Calculated properties

According to PBEsol (partly with r2SCAN force constants) + T-matrix and Boltzmann transport, the point defect Pd(C) in 3C-SiC (F-43m, no. 216) (charge +2, no free-carrier scattering) (remark: the same calculation in r2SCAN missed its lab check on dopants that give free carriers; the defect's scattering is probably a little low; may not be converged in the phonon mesh; rough, as it's largely extrapolated to long waves; from a small supercell, whose images affect the defect strongly) has a lattice thermal conductivity at 300 K (1e21 defects/cm³) of 50.1 W/(m K).
At the r2SCAN+rVV10 level, a single Ru adatom on Cu(100) with Si in a quarter of its top layer (remark: the adatom is metastable, as it's lower once it enters or rearranges the surface; functionals disagree on its spin; the added element's arrangement is assumed) shows an energy change on exchange with a surface atom of -1.052 eV.
At the r2SCAN on HSE06 geometries level, the point defect O(i) in β-Si3N4 (charge +1, spin 1/2, about C1 symmetry, nucleus: N with 3 Si at 1.75 Å, 2.72 Å from the atom with the most spin) shows a quadrupole coupling eQVzz/h of ¹⁴N of -1.71 MHz and a net spin on the atom (in its Voronoi cell) of 0.075 electrons.
According to PBE0-D3(BJ)//ωB97X-D3(BJ), the gas-phase dissociative electron attachment e⁻ + Ga(vinyl)3 → Ga(vinyl)2⁻ + C2H3 (remark: not checked against measurements) has a thermochemical threshold energy at 0 K of 2.33 eV.
At the r2SCAN+rVV10//rev-vdW-DF2 level, Mo(CH2CHCH2)3/Mo(110) (remark: the same calculation in rev-vdW-DF2 missed its lab check) shows a formation energy (against Mo(s), CH4(g) and H2(g)) of 6.06 eV.
According to ωB97M-V without VV10//ωB97X-D3(BJ), gaseous Ni(PF3)4 (name: tetrakis(trifluorophosphine)nickel) (remark: not checked against measurements) has a mean static electronic polarizability of 18.1 Å³.
At the CCSD(T)//ωB97X-D3(BJ) level, e + ZnH(CF3) → CF3 + ZnH+ + 2e (dissociative ionization, gas phase) (remark: not checked against measurements) shows a thermochemical threshold energy at 0 K of 11.13 eV.
According to r2SCAN+rVV10, the reaction HfI4 → HfI3* + I* at a full inhibitor layer of butylphosphonic acid (bound by BuPO3H2 → PC4H10O3* + ½ H2; 5.7 per nm²), less one molecule per cell, on clean Ru(0001) (1.57 nm² cell) (remark: not checked against measurements; from a constrained structure, not a true saddle; includes a rearrangement of the surface; the inhibitors move aside, over an unknown barrier; the reference layer relaxed to a lower form; the top may be a constrained point on the way into the layer) has a transition-state energy (relative to the separated reactants) of 1.55 eV and a shift of the transition-state energy by the inhibitor (inhibited less uninhibited surface, each at its best site) of 7.12 eV.
According to optB88-vdW on rev-vdW-DF2 geometries, an ordered monolayer of the phosphonic acid C11H25O3P (R-PO(OH)2 → RPO3H* + H*, R = undecyl, H* on a surface anion) on pristine (-111) facet of monoclinic-phase ZrO2 (4.51 molecules per nm², 2 per cell) (remark: not checked against measurements; a proton has passed between the heads, so the equation gives their average form) has a reaction energy per molecule (from the uncoated surface and the gas, negative if favourable) of -3.82 eV.
According to r2SCAN with HSE06 band edges, the point defect Cl(i) in C1 N4 Si2 (Aea2, no. 41) (with the pure elements as reservoirs) (remark: a lower state may be missing; not checked against measurements) has a formation energy with Fermi level in mid gap of 0.67 eV and a most stable charge with Fermi level in mid gap of -1 e.
At the r2SCAN+rVV10//rev-vdW-DF2 level, cyclo[CH2CH2CHCHCH2CHCHCH] on Si-terminated PtSi(011) (axes b < a < c) (remark: the same calculation in rev-vdW-DF2 missed its lab check; the surface itself rearranges) shows a formation energy (against CH4(g) and H2(g)) of 7.11 eV.
According to DD-PBE0 on HSE06 geometries, the point defect H(i) in B1 N1 (F-43m, no. 216) (charge 0, spin 1/2, about C3v symmetry, nucleus: B with 4 N at 1.54 to 1.57 Å, 2.23 Å from the atom with the most spin, mean of 3 alike) has an isotropic ¹¹B hyperfine coupling a of 14.6 MHz, an axial ¹¹B hyperfine coupling b (A∥ = a + 2b) of -1.00 MHz, a quadrupole coupling eQVzz/h of ¹¹B of -0.20 MHz and a net spin on the atom (in its Voronoi cell) of 0.022 electrons.
According to r2SCAN on r2SCAN+rVV10 geometries, a surface Co atom (bonded to 9 Co, and to C and W of the adsorbate; level with the adsorbate-free surface's top heavy atom; one of 2 alike) beside reacted W(CO)6 (split into C5O5W (on Co) and CO (on Co)) on clean Co(0001) (coverage 1.19 per nm²) (remark: other products may be lower) has a Bader charge of Co (ground state) of -0.06 e, a Bader charge of Co (with the core hole, counting its charge) of -0.13 e, a local spin moment of Co (ground state) of 1.46 μB and a local spin moment of Co (with the core hole) of 0.29 μB.
According to HSE06 ΔSCF on r2SCAN+rVV10 geometries, a Zr atom (in C8H25N4Zr; bonded to 4 N, and to O of the surface) of reacted Zr(NMe2)4 (turned into C8H25N4Zr (with H from the slab, on O)) on α-quartz SiO2(0001) with a geminal silanol surface concentration of 9.7 × 10¹⁴ cm⁻² (coverage 0.70 per nm²) (remark: not checked against measurements; other products may be lower; less sure for a transition metal in a compound) has a core-level Zr 3d5/2 binding-energy shift (relative to Zr bonded to 4 N in gaseous Zr(NMe2)4) of 0.39 eV.
According to transition-state theory on r2SCAN+rVV10, the reaction Hf-O + H2O → Hf-OH + H-O of one molecule with one Hf-O bond in HfAl2O5 (amorphous) (at one 2.07 Å bond picked for a low transition state, with the attacked Hf bonded to 7 O, and the leaving O to 2 Al and 1 Hf at angles of 103° and 104° to the bond) (remark: not checked against measurements; a learned potential made the glass; other bonds change too; the search is unsure in glasses with a metal; the attacked bond doesn't fully break; no tunnelling or back reaction) has a log10 of the rate constant in s⁻¹ (once the molecule is beside the bond, 400 °C) of 10.6 and a log10 of the rate constant in s⁻¹ (once the molecule is beside the bond, 900 °C) of 11.7.
At the ωB97M-V/C-PCM//B3LYP-D4 level, the Si-O bond-breaking reaction in wet etching of As-doped oxide (modeled as a SiF3-OAs(OH)2 cluster) by aqueous OH⁻ (3 further explicit waters, etchant at 1 mol/L, associative path) (remark: this method missed its lab check; in ωB97M-V/SMD it lies below a neighboring minimum, so is no barrier from that side) shows a Gibbs energy of the fourth transition state relative to the separated reactants (H transfer, 25 °C) of -32.1 kJ/mol and a Gibbs energy of the fifth transition state relative to the separated reactants (Si-O breaks and H transfer, 25 °C) of -33.2 kJ/mol.
According to ωB97M-V//ωB97X-D3(BJ), the gas-phase dissociative electron attachment e⁻ + VO(OMe)2 → V(OMe)2⁻ + O (remark: not checked against measurements; unsure, as CCSD(T) disagrees) has a thermochemical threshold energy at 0 K of 5.36 eV.
At the rev-vdW-DF2//r2SCAN+rVV10 level, the reaction O-H* + Hf(OtBu)4 → O-Hf(OtBu)3* + tBuOH (Hf(OtBu)4 = tetrakis(tert-butoxo)hafnium) at a full inhibitor layer of aniline (bound by aniline + OH* → C6H6N* + H2O; 4.2 per nm²), less one molecule per cell, on amorphous HfO2 with 6.7 OH per nm² (1.19 nm² cell) (remark: not checked against measurements; a surface atom is drawn up, over an unknown barrier; one patch of a glass that a learned potential made) shows a reaction energy (from the separated reactants to the adsorbed products) of 0.43 eV and a reaction energy (from the separated reactants to the separated products) of 0.87 eV.
At the B2GP-PLYP-D3(BJ)//ωB97X-D3(BJ) level, gaseous Mo(C4H6)(CO) (name: (butadiene)(carbonyl)molybdenum) shows an electronic energy of the triplet relative to the singlet of 0.41 eV.
At the r2SCAN+rVV10 level, an MFM capacitor at V = 0 (film: Pca21 Hf0.5Zr0.5O2 (001), both electrodes: RuO2 (100) with O termination) (4 cation planes thick, ordered alloy, rutile RuO2 strained to fit the film, abrupt single-domain model, polarization counted from cubic fluorite, polarity named as it started, at the interface that the polarization points toward) (remark: not checked against measurements; the film distorted out of its phase; the film reconstructed here) shows an areal density of contacts from the film's Zr to the electrode's O of 6.3 per nm², a shortest length of contacts from the film's Zr to the electrode's O of 2.07 Å, a mean length of contacts from the film's Zr to the electrode's O of 2.31 Å, an areal density of contacts from the film's Hf to the electrode's Ru of 7.6 per nm², a shortest length of contacts from the film's Hf to the electrode's Ru of 2.70 Å and a mean length of contacts from the film's Hf to the electrode's Ru of 3.34 Å.
At the HSE06 on r2SCAN geometries level, a Zn atom (bonded to 4 O; 3.68 Å from the defect) at an O vacancy holding two H (charge 0; as two H on metals; the missing O was bonded to 2 Ga and 1 Zn; nearest metals Ga at 1.9 Å, Zn at 2.1 Å, Ga at 2.5 Å, Ga at 3.1 Å and Zn at 3.4 Å) in a-InGaZnO4 (remark: such values missed their lab check; a learned potential made the glass) shows a quadrupole coupling C_Q of ⁶⁷Zn of -30.3 MHz.
At the HSE06 level, a vacancy of Ga in β-Ga2O3 (C2/m) (on the Ga site with 4 O neighbours at a mean 1.84 Å, net spin 2 μB at charge -1 and 1 μB at charge -2, in a metastable form at charge -1) (remark: one charge is never the lowest (negative U); the carrier changes its orbital on the way; such barriers missed their lab check, and real ones can be far lower) shows a Marcus capture barrier (electron capture at charge -1) of 0.42 eV.
According to r2SCAN+rVV10, tetragonal (P42/nmc) Hf0.5Zr0.5O2:Pb with Pb at a cation-site fraction of 6.25% and compensating V_O at an O-site fraction of 3.12% (stress-free, one quasi-random Hf15Zr15Pb2O62 cell) (remark: this method missed its lab check; the tetragonal cell is distorted, and is tetragonal only on average) has an energy relative to the polar Pca21 phase of 11.7 meV per formula unit.
At the ωB97M-V/SMD//B3LYP-D4 with 12 explicit outer waters level, the aqueous half-reaction [MoCl3(OH)(H2O)2] + e⁻ ⇌ [MoCl3(OH)(H2O)2]⁻ (remark: the method's mean absolute error on like measurements is 0.19 V) shows a standard reduction potential vs SHE of 0.33 V.